Calculated properties

MoCl4 in C2/m by PBEsol+DMFT => max. long-lived d moment (PM state) 0.655 Bohr magnetons, maximum instantaneous local moment of a d shell 1.775 Bohr magnetons, mass enhancement m*/m 1.494
CrPt12Zn3 in P4/mmm, -1.5% equibiaxial strain in (001) by PBEsol+DMFT => max. long-lived d moment (PM state) 3.326 Bohr magnetons, maximum instantaneous local moment of a d shell 3.625 Bohr magnetons
Cd3ZnS4 in R-3m, at 8 GPa by DFT-r2SCAN => relative volume change -7.474 %
1T-niobium disulfide by DFT-HSE06 => density of states N(E) averaged over approximately E_F ± 0.2 eV 0.416 states/eV per atom, average band velocity magnitude at E_F 6.242 10⁵ m/s
Sr6Ca6SnSi5 in P-6, +0.75% equibiaxial strain in (0001) by PBE0 => computed minimum vertical band gap 1.001 eV
MgLi2SiS2Se2 in Pm, Pm order with 58% unlike pairs by PET-MAD-S 1.6 (machine-learned potential) => cell volume per atom 21.6 Å^3/atom
PtZrSnSe6 in P312 by vdW-DF-cx (remark: doubtful: it includes the strain energy of another functional's geometry) => formation energy per atom -0.64 eV/atom
AgAl2S3I in Cm by PET-OMat-S (machine-learned potential) => cell volume per atom 25.1 Å^3/atom
Zr4SnC2Sb in P-6m2 by DFT (LDA) => density of states N(E) averaged over approximately E_F ± 0.2 eV 0.505 states/eV per atom
CaSn2Zn3O6 in P4mm by r2SCAN+D3(BJ) => formation energy per atom -1.57 eV/atom
Sc4Au3Cu in P4/mmm, +1.5% biaxial strain in the (001) plane by vdW-DF-cx => computed band gap E_g 0.00 eV
Hf3Zr3FeBi2 in P-62m by SevenNet-l3i5 (machine-learned potential) (remark: without LO-TO splitting) => highest optical phonon frequency at Γ 195 cm^-1